Calculated properties

Calculations on Cs4AgCl3 [Pm-3m] (temperature: 600, bands: hse06, doping: 21) with Boltzmann transport at a constant relaxation time (r²SCAN's bands fitted to HSE06's, with spin-orbit coupling) yield a p-type power factor maximised over carrier concentration at 600 K for a 10 fs scattering time of 6.8 μW/(cm K²), a doping-optimized p-type power factor along the most favorable axis at 600 K for a 10 fs scattering time of 6.8 μW/(cm K²) and a best-to-worst-axis S²σ ratio at 600 K, at the hole concentration that maximizes the best-axis S²σ of 1.0.
Calculations on RuPo2 [Pa-3] (temperature: 600, bands: hse06, doping: 21) with Boltzmann transport at a constant relaxation time (r²SCAN's bands fitted to HSE06's, with spin-orbit coupling) yield a p-type power factor maximised over carrier concentration at 600 K for a 10 fs scattering time of 51.8 μW/(cm K²), a doping-optimized p-type power factor along the most favorable axis at 600 K for a 10 fs scattering time of 51.8 μW/(cm K²) and a best-to-worst-axis S²σ ratio at 600 K, at the hole concentration that maximizes the best-axis S²σ of 1.0.
With Boltzmann transport at a constant relaxation time (r²SCAN's bands fitted to HSE06's, with spin-orbit coupling), we obtain for CsCdIBr2 [P4/mmm] (temperature: 600, bands: hse06, doping: 21) a p-type power factor maximised over carrier concentration at 600 K for a 10 fs scattering time of 31.1 μW/(cm K²), a doping-optimized p-type power factor along the most favorable axis at 600 K for a 10 fs scattering time of 59.8 μW/(cm K²) and a best-to-worst-axis S²σ ratio at 600 K, at the hole concentration that maximizes the best-axis S²σ of 3.5.
With Boltzmann transport at a constant relaxation time (r²SCAN's bands fitted to HSE06's, with spin-orbit coupling), we obtain for ZnAl2GeN4 [I-4, No. 82] (temperature: 600, bands: hse06, doping: 21) a p-type power factor maximised over carrier concentration at 600 K for a 10 fs scattering time of 86.5 μW/(cm K²), a doping-optimized p-type power factor along the most favorable axis at 600 K for a 10 fs scattering time of 104.7 μW/(cm K²) and a best-to-worst-axis S²σ ratio at 600 K, at the hole concentration that maximizes the best-axis S²σ of 2.1.